formula  case  method  copper–chlorine distance for the bond that the reaction cleaves [Å]  Mayer bond order of the Cu–Cl bond broken in the reaction  r(Ge–Cl) for the bond made in the reaction [Å]  Mayer bond index of the Ge-Cl bond that the reaction creates
the reactant complex of the gas-phase abstraction CuCl + GeH3 → Cu + GeH3Cl  doublet  ωB97X-D3(BJ)  2.09  1.00  4.25  0.06